Simulation summary

formula; case; functional; shortest Si-O bond distance [Å]; longest Si–O bond length [Å]; internuclear distance of the silicon-carbon bond [Å]
α-cristobalite SiO2(101) with 4.9 Si-CH3 per nm²; "surface Si atom (bonded to 3 O and C; 2.2 Å below the surface's top heavy atom; one of 4 alike)"; r2SCAN+rVV10; 1.62; 1.63; 1.85